When monoclinic ZrMoO5 in Pm, monoclinic is calculated with GGA-PBEsol (remark: without LO-TO splitting), the ω_max(Γ) is 862 cm⁻¹.
We ran GW (G0W0 from PBE) on rock-salt ZnO and found that its calculated bandgap is 1.85 eV. In experiments on ZnO (hexagonal, P63mc), the band gap is 3.3 eV.
We ran GGA-PBE on 21R-SiC (-0.75% uniaxial strain along [0001]) and found that its mean strain normal to the load axis is 0.068 %.
We ran GGA-PBEsol on tetragonal perovskite PbTiO3 (+2% biaxial strain in the (001) plane) and found that its mean electronic dielectric constant ε∞ is 7.527 and its long-wavelength refractive index n∞ averaged over polarisation directions is 2.744. As measured, unstrained PbTiO3 (P4mm) has an electronic permittivity of 7 (300 K) and a refractive index of 2.668 (ceramic, at 633 nm).